First-principles data

Crystal; Space group; Theory; Result
Hf2GeN4; Pnma; r²SCAN; "mass density 9.24 g cm⁻³; cohesive energy per atom 6.39 eV per atom"
Ta3AgSi; P21/m; r²SCAN; "mass density 13.39 g cm⁻³; energy relative to competing phases 84 meV atom⁻¹; cohesive energy per atom 6.58 eV per atom; DOS at the Fermi level 0.39 per eV per atom"
CoAu2Mo2Te5; P2_1/m, monoclinic; r²SCAN+rVV10; "mass density 9.42 g cm⁻³; energy relative to competing phases 173 meV atom⁻¹; cohesive energy per atom 3.75 eV per atom; DOS at the Fermi level 0.39 per eV per atom"
NaMg6NiO8; I4/mmm, tetragonal; r²SCAN+U; "mass density 3.93 g cm⁻³; energy relative to competing phases 18 meV atom⁻¹"
Mn2C; Pnnm, orthorhombic; r²SCAN+rVV10; "mass density 6.47 g cm⁻³; cohesive energy per atom 4.98 eV per atom; DOS at the Fermi level 0.447 per eV per atom"
TiCrC2; P63/mmc; r²SCAN; "mass density 5.65 g cm⁻³; energy relative to competing phases 60 meV atom⁻¹; cohesive energy per atom 6.28 eV per atom; DOS at the Fermi level 0.08 per eV per atom"
NiFe2SiO6; P-1; r²SCAN+U; "mass density 4.66 g cm⁻³; energy relative to competing phases 39 meV atom⁻¹"
MgMoCo; P4mm, tetragonal; r²SCAN; "mass density 6.13 g cm⁻³; energy relative to competing phases 82 meV atom⁻¹; cohesive energy per atom 3.94 eV per atom; DOS at the Fermi level 0.53 per eV per atom"
Sr3Nb2CS4; P2_1/c, monoclinic; r²SCAN; "mass density 4.29 g cm⁻³; energy relative to competing phases 72 meV atom⁻¹; cohesive energy per atom 5.56 eV per atom; DOS at the Fermi level 0.17 per eV per atom"
Tl10Sb9Te20; I4/m, tetragonal; r²SCAN+rVV10; "mass density 7.37 g cm⁻³; energy relative to competing phases 43 meV atom⁻¹; cohesive energy per atom 2.73 eV per atom; DOS at the Fermi level 0.24 per eV per atom"
Ir4Ge3; P21/m; r²SCAN; "mass density 15.07 g cm⁻³; energy relative to competing phases 49 meV atom⁻¹; cohesive energy per atom 5.97 eV per atom; DOS at the Fermi level 0.60 per eV per atom"
MgMoN2; P-6m2, hexagonal; r²SCAN; "mass density 6.27 g cm⁻³; cohesive energy per atom 5.18 eV per atom"
NbC6; P6/mmm, hexagonal; r²SCAN; "mass density 4.37 g cm⁻³; energy relative to competing phases 533 meV atom⁻¹; cohesive energy per atom 7.10 eV per atom; DOS at the Fermi level 0.20 per eV per atom"
AgGaSnO2; P-3, trigonal; r²SCAN+rVV10; "mass density 7.16 g cm⁻³; energy relative to competing phases 148 meV atom⁻¹; cohesive energy per atom 4.29 eV per atom; DOS at the Fermi level 0.08 per eV per atom"
FeTiSnO6; P2_1, monoclinic; r²SCAN+U+rVV10; "mass density 5.16 g cm⁻³; energy relative to competing phases 81 meV atom⁻¹"
Al2SnO5; P-3m1, trigonal; r²SCAN+rVV10; "mass density 4.31 g cm⁻³; energy relative to competing phases 324 meV atom⁻¹; cohesive energy per atom 5.66 eV per atom"